Computed values

Crystal; Symmetry; System; Method; Result
Sn3PtS5Se3; Pm, no. 6; tellurium substituting for sulfur (site 1 of 5), 1 in 10; r2SCAN+D3(BJ); "length of lattice vector a 6.427 Å; lattice parameter b 3.727 Å; cell length c 12.07 Å; average distance from the dopant site to its 3 nearest neighbors 2.856 Å; per-atom volume change ΔV/V0 3.313 %"
Pb4Sn3Se2Te5; Cm, no. 8; -; HSE06; "calculated largest eigenvalue gap in the neighborhood of the Fermi level 0.621 eV; calculated energy separation between the highest filled and lowest empty states 0.621 eV"
GaAl4B3N8; Cm, no. 8; neutral missing aluminum atom (site 3 of 4), 48-atom cell; r2SCAN+D3(BJ)-ATM; "calculated largest eigenvalue gap in the neighborhood of the Fermi level 3.106 eV; calculated energy separation between the highest filled and lowest empty states 0.542 eV"
BaSrBiAt; R3m, no. 160; potassium substituting for strontium, 1 in 7; r²SCAN; "total magnetization of the cell 1 μB; highest spin magnetic moment among all atomic sites 0.156 μB"
Bi2Se3O10; C2/c, no. 15; manganese substituting for selenium (3-fold site), 1 in 6; r2SCAN+rVV10; "total magnetization of the cell 3 μB; highest spin magnetic moment among all atomic sites 2.713 μB"
Co2Al5; P63/mmc, no. 194; palladium substituting for aluminum (next to 6 Al and 6 Co), 1 in 20; PBEsol; N(E) within ~0.4 eV of EF 0.386 states/eV per atom
Zr2NbTe6; C2/m, no. 12; -; HISS; calculated energy band gap 0.00 eV
Sc2GaTe(010) surface; Cmcm, no. 63; 11.0 Å film; r²SCAN; N(E) within ~0.2 eV of EF 0.768 states/eV per atom